Simulation summary

With DFT (r2SCAN), we obtain for a nitrogen substitutional on oxygen in MgO a shortest N–Mg bond length, q = +2 of 2.23 Å, a Δr(N) from the lattice site, q = +2 of 0.00 Å, a shortest N–Mg bond length, q = +1 of 2.20 Å and a Δr(N) from the lattice site, q = +1 of 0.00 Å.